Simulation summary

Calculations on a neutral In-on-Sc antisite defect (In_Sc) in InSc₂Y₃N₆ [P2/m, No. 10] (24-atom simulation cell) with hybrid DFT (HSE06) yield an average outward breathing displacement of the defect's nearest neighbours of 0.068 angstrom and a largest host-atom relaxation distance of 0.099 angstrom. Calculations on a neutral As-on-Ni antisite defect (As_Ni) in Ni₄SrSbAs₂ [P4/mmm, No. 123] (32-atom simulation cell) with DFT (r2SCAN) yield an average outward breathing displacement of the defect's nearest neighbours of 0.104 angstrom and a largest host-atom relaxation distance of 0.895 angstrom. Calculations on a neutral Fe-on-Al antisite in La2FeAlO6 [R-3] (40-atom cell) with DFT (r2SCAN) (remark: not the ground state) yield an average outward breathing displacement of the defect's nearest neighbours of 0.079 angstrom and a largest host-atom relaxation distance of 0.131 angstrom. With hybrid DFT (HSE06), we obtain for a neutral Cl vacancy in Li3ClI2 [Imm2] (30-atom cell) an average outward breathing displacement of the defect's nearest neighbours of 0.036 angstrom and a largest host-atom relaxation distance of 0.176 angstrom. With DFT (r2SCAN), we obtain for a neutral Te-on-Ti antisite defect (Te_Ti) in Ti₃Te [Pm3̄n, No. 223] (32-atom simulation cell) an average outward breathing displacement of the defect's nearest neighbours of 0.079 angstrom and a largest host-atom relaxation distance of 0.252 angstrom. With DFT (r2SCAN), we obtain for the neutral Sc vacancy (V_Sc) (13-fold site) in Pd₄Sc₅Ge₆ [C2/m, No. 12] (30-atom simulation cell) an average outward breathing displacement of the defect's nearest neighbours of -0.029 angstrom and a largest host-atom relaxation distance of 0.210 angstrom. Calculations on a neutral Bi vacancy in NaSc2BiO6 [R3] (40-atom cell) with DFT (r2SCAN) yield an average outward breathing displacement of the defect's nearest neighbours of 0.211 angstrom and a largest host-atom relaxation distance of 0.358 angstrom. Calculations on a neutral Mo vacancy (site 1 of 4) in TiNbMo6 [Amm2] (32-atom cell) with DFT (r2SCAN) yield an average outward breathing displacement of the defect's nearest neighbours of -0.031 angstrom and a largest host-atom relaxation distance of 0.052 angstrom. With DFT (r2SCAN), we obtain for a neutral Co-on-Zn antisite defect (Co_Zn) (site 2 of 3) in Zn₆Co₆Mg [Immm, No. 71] (26-atom simulation cell) an average outward breathing displacement of the defect's nearest neighbours of -0.030 angstrom and a largest host-atom relaxation distance of 0.062 angstrom. With DFT (r2SCAN), we obtain for a neutral As vacancy (7-fold site) in Ba2SrAl2As4 [P-1] (36-atom cell) (remark: doubtful: the result may have an error that comes from the set-up or the analysis) an average outward breathing displacement of the defect's nearest neighbours of -0.100 angstrom. With DFT (r2SCAN), we obtain for a neutral Fe-on-Ge antisite (site 2 of 3) in Fe11Ge5 [Pm-3m] (32-atom cell) an average outward breathing displacement of the defect's nearest neighbours of -0.040 angstrom and a largest host-atom relaxation distance of 0.040 angstrom. Calculations on a neutral Se vacancy (site 3 of 5) in Hf2Zr2SnSe10 [P-3m1] (45-atom cell) with r2SCAN+D3(BJ) yield an average outward breathing displacement of the defect's nearest neighbours of 0.331 angstrom and a largest host-atom relaxation distance of 0.353 angstrom. With DFT (r2SCAN), we obtain for the neutral Ti vacancy (V_Ti) in AlCuTi [P6̄m2, No. 187] (36-atom simulation cell) an average outward breathing displacement of the defect's nearest neighbours of 0.026 angstrom and a largest host-atom relaxation distance of 0.274 angstrom. With DFT (r2SCAN), we obtain for a neutral Ge-on-Fe antisite defect (Ge_Fe) (site 2 of 2) in Fe₆MnGe [P6̄m2, No. 187] (24-atom simulation cell) an average outward breathing displacement of the defect's nearest neighbours of 0.021 angstrom and a largest host-atom relaxation distance of 0.155 angstrom. Calculations on the neutral Nb vacancy (V_Nb) (8-fold site) in Nb₂Te₃ [P2₁/m, No. 11] (30-atom simulation cell) with DFT (r2SCAN) yield an average outward breathing displacement of the defect's nearest neighbours of -0.020 angstrom and a largest host-atom relaxation distance of 0.319 angstrom. Calculations on the neutral Ni vacancy (V_Ni) (next to 8 Co and 4 Ni) in AgNi₃Co₄ [P2/m, No. 10] (32-atom simulation cell) with DFT (r2SCAN) yield an average outward breathing displacement of the defect's nearest neighbours of -0.029 angstrom and a largest host-atom relaxation distance of 0.087 angstrom. With DFT (r2SCAN), we obtain for a neutral Al-on-As antisite defect (Al_As) (site 1 of 3) in AlIn₆P₄As₃ [Cm, No. 8] (42-atom simulation cell) an average outward breathing displacement of the defect's nearest neighbours of 0.024 angstrom and a largest host-atom relaxation distance of 0.105 angstrom. Calculations on a neutral Hg-on-Zn antisite defect (Hg_Zn) (site 4 of 4) in Zn₂HgSeTe₂ [P3m1, No. 156] (36-atom simulation cell) with DFT (r2SCAN) yield an average outward breathing displacement of the defect's nearest neighbours of 0.168 angstrom and a largest host-atom relaxation distance of 0.183 angstrom. With DFT (PBEsol), we obtain for a neutral Ga vacancy (4-fold site) in KGa3 [F222] (24-atom cell) an average outward breathing displacement of the defect's nearest neighbours of -0.558 angstrom and a largest host-atom relaxation distance of 0.561 angstrom. With DFT (r2SCAN), we obtain for the neutral Ga vacancy (V_Ga) in GaCu₃Hf₂ [Fmmm, No. 69] (36-atom simulation cell) an average outward breathing displacement of the defect's nearest neighbours of -0.005 angstrom and a largest host-atom relaxation distance of 0.328 angstrom. Calculations on the neutral Se vacancy (V_Se) (site 3 of 5) in ordered ZnS₀.₁₂₅Se₀.₈₇₅ [Cm, No. 8] (32-atom simulation cell) with DFT (r2SCAN) yield an average outward breathing displacement of the defect's nearest neighbours of -0.268 angstrom and a largest host-atom relaxation distance of 0.818 angstrom. Calculations on the neutral In vacancy (V_In) (site 8 of 8) in In₈P₃As₂Sb₃ [Cm, No. 8] (48-atom simulation cell) with DFT (PBEsol) yield an average outward breathing displacement of the defect's nearest neighbours of -0.345 angstrom and a largest host-atom relaxation distance of 0.415 angstrom. Calculations on a neutral U vacancy in UAs [Fm-3m] (32-atom cell) with DFT (PBEsol) yield an average outward breathing displacement of the defect's nearest neighbours of -0.054 angstrom and a largest host-atom relaxation distance of 0.054 angstrom. Calculations on the neutral Co vacancy (V_Co) in Cu₄Ni₃Co [P4mm, No. 99] (32-atom simulation cell) with DFT (r2SCAN) yield an average outward breathing displacement of the defect's nearest neighbours of -0.029 angstrom and a largest host-atom relaxation distance of 0.056 angstrom.